First-principles data

| compound | case | method | remark | electron affinity χ [eV] |
|---|---|---|---|---|
| SnGeRhVS6 | sheet | r²SCAN | doubtful | 4.00 |
| Zn2NBr | sheet | PBE | doubtful | 3.64 |
| SnS2 | sheet, +2% biaxial strain in its plane | PBEsol | - | 5.31 |
| Mg2SnBr6 | sheet, -1.5% biaxial strain in its plane | LDA | - | 3.75 |
| Mo₃S₈W | two-dimensional (2D) nanosheet, under an in-plane biaxial strain of +3.2% | PBEsol | - | 4.66 |
| Mo₂S₃Se | two-dimensional (2D) nanosheet, uniaxial strain of +1.5% parallel to the shortest primitive vector | HSE06@PBE | doubtful | 3.67 |
| HfS2 | sheet, +0.75% biaxial strain in its plane | PBEsol | - | 5.17 |
| Cl₆NiRu | two-dimensional (2D) nanosheet, under an in-plane biaxial strain of -0.5% | PBEsol | - | 5.84 |
| MoSSe | two-dimensional (2D) nanosheet | HSE06@PBE | doubtful | 3.37 |
| AlGaIn₄Se₆ | two-dimensional (2D) nanosheet | r2SCAN+D4 | doubtful | 4.18 |
| AuBr | sheet, +6% uniaxial strain in its plane, at right angles to a shortest lattice vector | TPSS | - | 3.25 |
| CrPS4 | sheet, -0.5% biaxial strain in its plane | PBE | - | 4.99 |